Computed values

ScCu2Si3 [No. 12]
functional: r²SCAN
V/N: 14.9 Å3/atom

Ag7CuF12 [No. 148]
functional: HSE
computed band gap Eg: 0.00 eV